DFT results

crystal	space group	system	functional	result
ordered Hf0.5Ti0.5O2	P2_1/m, no. 11	-	HSEsol	computed lowest direct bandgap 4.455 eV
ordered Ge0.4Si0.6	R3m, no. 160	under biaxial strain of -1.2% in the (0001) plane	PBE	cell volume per atom 21.2 Å³/atom